O vacancy near the interface of the (001) face of monoclinic HfO<sub>2</sub> on amorphous SiO<sub>2</sub>, in the amorphous SiO<sub>2</sub>, 0.6 Å away from interface 1 by HISS (remark: one site in one model; shallow levels aren't counted) => favored charge state at E<sub>F</sub> = E<sub>V</sub> of monoclinic HfO<sub>2</sub> 2 e, stable charge state at E<sub>F</sub> = E<sub>CBM</sub> of monoclinic HfO<sub>2</sub> -1 e